Simulation summary

## monoclinic HfO2, V_{Hf}–H_{i}, most stable configuration of each charge state
DFT-r2SCAN results
remark: not checked against measurements
relaxation volume for q = -3, EF at the VBM: 7.9 Å^3
relaxation volume for q = -3, EF at the CBM: 5.3 Å^3
rate of change of the formation energy with equibiaxial tensile strain in (001), charge -3, Fermi level at the top of the valence band: -147 meV/%
strain derivative of the defect formation energy under uniaxial tension along [100], charge state -3, Fermi level at the VBM: -157 meV/%